First-principles data

* underdense amorphous InGaZnO4 of density 5.53 g/cm³, O atom (bonded to 1 Ga and 2 Zn at 1.80 to 1.98 Å), defect-free, quenched sample 7: LAK on r²SCAN geometries (remark: such values missed their lab check; a learned potential made the glass) quadrupole coupling C_Q of ¹⁷O 3.59 MHz